ordered In₁.₅Ga₀.₅O₃ [R3], +1.2% uniaxial strain along [0001] by PBE -> elastic strain energy 0.778 meV atom⁻¹, tension-positive uniaxial stress 2.055 GPa
MoSSe [P6₃mc], +0.75% biaxial strain in the (0001) plane by PBE+D3(BJ) -> elastic strain energy 1.444 meV atom⁻¹, mean biaxial stress (tension positive) 1.829 GPa